DFT results

compound & symmetry & system & method & remark & result \\
\hline
clean C54 TiSi$_2$(001) surface & - & Zn atom (bonded to 2 C, and to 2 Si and 2 Ti of the surface) of intact adsorbed ZnEt2, coverage = 0.64/nm2 & RPBE ΔSCF on r²SCAN+rVV10 geometries & not checked against measurements; the thin slab distorts; the surface is metastable, as it has a lower form & core-level Zn 2p3/2 binding-energy shift (relative to Zn bonded to 2 C in gaseous ZnEt2, after adding the adsorbate-free surface's work function) -3.13 eV \\
Al substituting for Ru at the Σ5 (310)[001] symmetric tilt grain boundary in CsCl-type RuAl & - & 3.55 solute atoms per nm² & LAK + Landauer transport & the same calculation in r2SCAN missed its lab check on pure metals' clean boundaries; may not be converged & solute contribution to the specific grain boundary resistance -0.11 fΩ m²; RA product 2.46 fΩ m²; electron reflection coefficient R (mean) 76.2 %; G/A (Landauer) 0.3099 ×10¹⁵ S/m² \\
BiCl3 adsorbed on hydroxylated α-Al2O3(0001), with 15.3 bridging OH per nm² & - & coverage 0.73 per nm², intact & RPBE-D3//r²SCAN+rVV10 & not checked against measurements & adsorption energy (negative if bound) -1.85 eV \\
Ru_6 on single-layer MoSe$_2$ & - & most stable cluster geometry obtained, surface reaction not included & GGA-PBEsol & the same calculation in r2SCAN+rVV10 missed its lab check; rests on an intact structure that is metastable against reacting with the surface; its magnetic state differs between methods & energy to split into supported clusters of 4 and 2 atoms 3.64 eV \\
atomic I adsorbate/TiN(100) (mixed N/Ti termination) & - & - & optB88-vdW//rev-vdW-DF2 & the same calculation in rev-vdW-DF2 missed its lab check on binding energies & G$_{ads}$ (harmonic), 10 Pa, 200 °C -2.07 eV; G$_{ads}$ (harmonic), 10 Pa, 300 °C -1.87 eV; G$_{ads}$ (harmonic), 10 Pa, 400 °C -1.67 eV \\
amorphous In-Ga-O with In:Ga = 1:2 & - & O atom (neighbours Ga at 1.81 Å (which has 3 O), Ga at 2.04 Å (5 O), In at 2.19 Å (5 O); 2.83 Å from the defect) at an O vacancy (charge +1; the missing O was bonded to 4 Ga; nearest metals Ga at 1.9 Å, Ga at 2.3 Å, Ga at 2.3 Å, Ga at 2.4 Å and Ga at 3.2 Å) & HSE06 on r²SCAN geometries & a learned potential made the glass; this form is never the stable one in HSE06 & integrated s spin density within the atom's PAW sphere 0.003 electrons; p-projected spin density integrated over the atomic PAW sphere 0.064 electrons \\
aqueous cleavage of the B-N bond of B(OH)2-NHB(NH2)2 (a cluster model of boron nitride) by OH⁻ & - & 3 additional explicit H₂O, etchant at 1 mol L⁻¹, associative reaction path & ωB97M-V/C-PCM//B3LYP-D4 & this method missed its lab check & activation free energy at 25 °C (largest rise from the reactants or any earlier minimum) 61.2 kJ/mol; log10 of the pseudo-first-order Eyring rate constant per bond in s⁻¹ at 25 °C and 1 mol/L etchant 2.1 \\
gaseous RuMeF & - & name: fluoro(methyl)ruthenium & binary-encounter-Bethe (BEB) theory on Hartree-Fock orbitals with an ωB97M-V threshold & not checked against measurements; Hartree-Fock's electronic state may differ from DFT's & total ionization cross section at an incident electron energy of 70 eV 8.36 Å²; total ionization cross section at an incident electron energy of 100 eV 8.43 Å²; total ionization cross section at an incident electron energy of 200 eV 7.13 Å²; total ionization cross section at an incident electron energy of 500 eV 4.42 Å²; total ionization cross section at an incident electron energy of 1000 eV 2.75 Å² \\
amorphous In-Ga-Zn oxide (In:Ga:Zn = 1:1:4) & - & O atom (bonded to 1 Ga and 3 Zn at 1.85 to 2.10 Å) (the higher in coupling of 2 such), defect-free, quenched sample 1 & LAK on r²SCAN geometries & such values missed their lab check; a learned potential made the glass & oxygen-17 quadrupolar coupling C_Q 2.24 MHz \\
Si(100)-(2×1), with one H on each dimer atom & - & gain peak (mostly the Si-H stretch of SiH bonded to three Si) in the infrared difference spectrum (after less before, reacting groups only, field normal to the surface, 20 cm-1 line width) of the step Si-H* + SiMe3Cl → Si-SiMe3* + HCl, 1.2 nm² cell & r²SCAN+rVV10 & not checked against measurements; this method's intensities are noisy on Si and Ge, and weak ones by twofold or more; the product may have lower forms & IR band strength gained per cell, quoted for a single line with the same peak height 12 km/mol \\
Rh & Fm-3m & C migration by the interstitial mechanism, under 1 bar each of CH4 and H2, as if the solution stayed dilute and no compound formed & PBEsol + harmonic transition-state theory on rescaled r²SCAN geometries and vibrations & the same calculation in r2SCAN missed its lab check on diffusivities & log₁₀ of the permeability Φ (atoms m⁻¹ s⁻¹) at 100 °C -22.4; log₁₀ of the permeability Φ (atoms m⁻¹ s⁻¹) at 400 °C 0.0; log₁₀ of the permeability Φ (atoms m⁻¹ s⁻¹) at 800 °C 10.7 \\
clean MgO(100) surface & - & surface Mg atom (bonded to 5 O, and to O of the adsorbate; 0.1 Å above the adsorbate-free surface's top heavy atom) beside intact adsorbed EtOH, coverage = 0.71/nm2 & HSE06 ΔSCF on r²SCAN+rVV10 geometries & its calibration, in a metal, may not carry over & binding energy E$_b$ of the magnesium 2p3/2 level with respect to the vacuum level of the surface without adsorbates (calibrated to one measured line) 53.75 eV \\
F segregated to the Ir(111)/Ru(0001) coherent interface & - & 0.77 nm² of interface per solute atom, supercell with 1:1 surface cells, rotation angle 0°, in-plane strains in Ru of 0.5% and 0.5% & r²SCAN & not checked against measurements; an idealized interface, with no sites tried inside the Ru; the conductor would break within itself first & E$_{seg}$^FS (solute on the Ru fracture surface vs. substitutional in bulk Ir, negative if bound) -5.02 eV \\
bare m-HfO$_2$($\bar{1}$11) surface & - & intact adsorbed InMe3, coverage = 0.76/nm2 & r²SCAN on r²SCAN+rVV10 geometries & - & adsorbate-induced vacuum level shift relative to the adsorbate-free surface -0.10 eV \\
4H-SiC(0001), with one H on each top Si atom & - & reaction Si-H* + BuSH → Si-SBu* + H2 (BuSH = butanethiol), 0.98 nm² cell, gas at 10 Pa & transition-state theory on rev-vdW-DF2//r²SCAN+rVV10 & this method missed its lab check on sticking probabilities; on the hexagonally stacked one of this polytype's two terraces & log10 of net reaction events per site per second at 150 °C, disregarding competing reactions -21.3; log10 of net reaction events per site per second at 250 °C, disregarding competing reactions -17.4; log10 of net reaction events per site per second at 350 °C, disregarding competing reactions -14.7; log10 of net reaction events per site per second at 450 °C, disregarding competing reactions -12.7 \\
tetragonal ZrO$_2$ & P4$_2$/nmc & Ir-on-Zr substitution & r²SCAN with HSE06 band edges & - & ZPL (h⁺ capture at q = -1) 3.44 eV; relaxation energy E$_{rel}$ (hole capture, initial charge -1) 0.88 eV; mean phonon energy ħω for hole capture at q = -1 76 meV; lower bound on the Huang–Rhys factor S for hole capture in charge state -1 11.7; classical NMP hole-capture barrier (initial charge state -1) 1.85 eV; FWHM at room temperature of the luminescence from hole capture by a centre of charge -1 0.64 eV \\
aqueous [Ga(H3SiO4)(H2O)5]²⁺ & - & octahedral, singlet, ligand bound by 1 O, protonated at O ×3; ligand, in any protonation state: silicate & ωB97M-V/SMD//B3LYP-D4 with no outer waters & - & intrinsic atomic orbital partial charge on gallium 1.38 e; partial charge of the coordinated H$_3$SiO$_4$ group in the intrinsic atomic orbital basis -0.47 e; mean IAO partial charge on the H₂O ligands 0.22 e; partial charge on the most positive H atom from intrinsic atomic orbital analysis 0.454 e \\
reaction CH3C(CH2)C(CH3)CH3* → dmbd* + H* on Ru(10-11) & - & dmbd: 2,3-dimethylbutadiene & rev-vdW-DF2 & not checked against measurements & surface reaction energy ΔE, each adsorbate in its own cell -0.69 eV \\
cubic W & Im$\bar{3}$m & free-standing 0.44 nm diameter [100] nanowire, periodic cell of 3 atoms, current parallel to the wire, at 300 K & r²SCAN & not checked against measurements; magnetic here, unlike the bulk, perhaps spuriously; very sensitive to the Fermi level & ballistic conductance G$_b$ 1.23 G₀; specific ballistic conductance G$_b$/A 0.629 ×10¹⁵ S/m²; ballistic conductance per unit area relative to bulk 0.718; (σ/τ)/(σ/τ)_bulk at equal constant τ 0.480; majority-spin ballistic conductance fraction G$_{maj}$/(G$_{maj}$ + G$_{min}$) 59 % \\
orthorhombic Ga$_8$Cu$_3$Lu$_3$ & Immm & crystal structure from r²SCAN, cell edges a, b, c in order of increasing length & LAK & - & ballistic conductance per unit area across the (111) plane 0.301 ×10¹⁵ S/m² \\
hexagonal Au$_5$Sr & P6/mmm & - & GGA-PBEsol & not checked against measurements & ballistic conductance per unit area across the (0001) plane 0.691 ×10¹⁵ S/m²; ballistic conductance per unit area across the (10$\bar{1}$0) plane 0.421 ×10¹⁵ S/m²; ballistic conductance per unit area across the (11$\bar{2}$0) plane 0.435 ×10¹⁵ S/m²; ballistic conductance per unit area across the (10$\bar{1}$1) plane 0.614 ×10¹⁵ S/m²; orientation-averaged ballistic conductance per unit area 0.537 ×10¹⁵ S/m² \\
In2Bi & P63/mmc & r2SCAN structure & HSE & without dispersion, so weakly bound layers or chains may lie too far apart & resistivity–mean free path product for transport along a, constant-λ approximation 13.6 ×10⁻¹⁶ Ω m²; ρ₀λ product along c (constant mean free path approximation) 13.2 ×10⁻¹⁶ Ω m²; resistivity × mean free path (constant MFP, based on direction-averaged conductivity) 13.5 ×10⁻¹⁶ Ω m² \\
neutral C atom interacting with a neutral Al atom in vacuum & - & lowest-energy electronic solution found & scalar-relativistic r²SCAN & - & E(HOMO) at a distance of 1.3 Å -5.78 eV; E(HOMO) at a distance of 1.4 Å -5.40 eV; E(HOMO) at a distance of 1.5 Å -5.13 eV; E(HOMO) at a distance of 1.6 Å -5.41 eV \\
bare AlN(10-10) & - & band of the antisymmetric C-H stretch of CH3 bonded to Si (the higher in wavenumber of 2 such; 2 modes per cell) at the reacting site after the step SiMe3(NMe2) → SiMe3* + NMe2*, computational cell 0.9 nm² in area & GGA-PBEsol & not checked against measurements; the product may have lower forms & infrared intensity I$_⊥$ (per cell, field perpendicular to the surface plane) 0.1 km/mol \\
short-circuited IrAl(001)/wz-Al$_{0.67}$Sc$_{0.33}$N(0001)/IrAl(001) heterostructure with each electrode terminated by its Ir plane & - & t = 8 cation layers, ordered zigzag chains of minority cations, IrAl (CsCl type) strained to film, monodomain, abrupt interfaces & r²SCAN+rVV10 & not checked against measurements; the electrode is strained by up to 5.7% & zero-field surface-normal polarization of the local structure at mid-thickness (layered hexagonal P6₃/mmc phase taken as P = 0) 103.5 μC/cm²; electric displacement D at the film center 102.1 μC/cm²; out-of-plane lattice strain in the center of the film relative to bulk under the same in-plane strain -0.3 % \\
gas-phase ligand-exchange reaction WF$_6$ + TiCl$_4$ → WClF$_5$ + TiCl$_3$F & - & - & transition-state theory with Eckart tunneling on r²SCAN-D4//ωB97X-D3(BJ) & not checked against measurements & decadic logarithm of the reaction rate constant in cm³ per molecule per second at 100 °C in the high-pressure limit -23.3; decadic logarithm of the reaction rate constant in cm³ per molecule per second at 200 °C in the high-pressure limit -21.5; decadic logarithm of the reaction rate constant in cm³ per molecule per second at 300 °C in the high-pressure limit -20.3; decadic logarithm of the reaction rate constant in cm³ per molecule per second at 400 °C in the high-pressure limit -19.5 \\
an isolated pair of neutral H and Ag atoms & - & lowest electronic state found, classical scattering by the repulsive part of the potential, by centre-of-mass energy & scalar-relativistic ωB97M-V & not checked against measurements & momentum transfer cross-section σ$_{mt}$ at a collision energy of 100 eV 1.02 Å²; momentum transfer cross-section σ$_{mt}$ at a collision energy of 300 eV 0.512 Å²; momentum transfer cross-section σ$_{mt}$ at a collision energy of 1000 eV 0.188 Å²; momentum transfer cross-section σ$_{mt}$ at a collision energy of 3000 eV 0.0600 Å² \\
rearranged form of amorphous InGaZnO4 with OH, after replacing 0.9 OH per nm² by Br & - & reaction OH(surface) + 1/2 Br2(g) → Br(surface) + 1/2 O2(g) + 1/2 H2(g), 1.16 nm² cell & r²SCAN+rVV10 & not checked against measurements; one patch of a glass that a learned potential made & mean differential reaction energy over the range from zero to this coverage 0.88 eV \\
IrSi & Pnma & free-standing 0.63 nm thick (001) film, 8 atomic layers, both faces Si-terminated and cut 0.89 Å above the next Ir layer, 300 K, current along [010] & PBEsol + non-self-consistent spin-orbit coupling on rescaled r²SCAN geometries & not checked against measurements; very sensitive to the Fermi level & ballistic conductance per unit width for a Fermi level shift of -0.2 eV 4.89 G₀/nm; ballistic conductance per unit width for a Fermi level shift of -0.1 eV 4.36 G₀/nm; ballistic conductance per unit width for a Fermi level shift of +0.1 eV 4.46 G₀/nm; ballistic conductance per unit width for a Fermi level shift of +0.2 eV 5.33 G₀/nm \\
Re segregated at the Σ5 (310)[001] symmetric tilt grain boundary in bcc Mo & - & one impurity atom per 0.78 nm² & RPBE & the same calculation in r2SCAN missed its lab check & min E$_{seg}$ vs. substitutional solute in bulk Mo (E$_{seg}$ < 0: segregation favored) -0.17 eV \\
amorphous Si$_3$N$_4$ with surface densities of 4.3 NH$_2$ and 4.3 NH per nm² & - & bis(acetylacetonato)dioxomolybdenum adsorbed on a full inhibitor layer of acetylacetone (enol) (bound by Hacac + NH2* → C5H7O2* + NH3; 3.4 per nm²), less one molecule per cell,, 1.16 nm² of surface per supercell & transition-state theory on ωB97M-V//r²SCAN+rVV10 & not checked against measurements; crowded by its periodic images; one patch of a glass that a learned potential made; the slab has a lower form; with estimated vibrations & Arrhenius parameter E$_a$ of molecular desorption at 250 °C 1.06 eV; log10 of the rate coefficient for molecular desorption in s⁻¹ at 150 °C 5.9; log10 of the rate coefficient for molecular desorption in s⁻¹ at 250 °C 8.4; log10 of the rate coefficient for molecular desorption in s⁻¹ at 350 °C 10.0 \\
the gas-phase dissociation WF6(NHMe2) → WF5(NHMe2) + F & - & - & B2GP-PLYP-D3(BJ)//ωB97X-D3(BJ) & not checked against measurements & D_0 3.88 eV \\